First-principles data

SnNbMoS6 (P3m1, No. 156) by rev-vdW-DF2 -> atomic volume 19.7 Å3/atom
Ti6NiPt (Pm-3, No. 200) by DFT (LDA) -> atomic volume 14.5 Å3/atom